Bi$_3$SbTe$_6$, freestanding sheet
functional: r2SCAN
remark: doubtful
valence band maximum below the vacuum level: 5.50 eV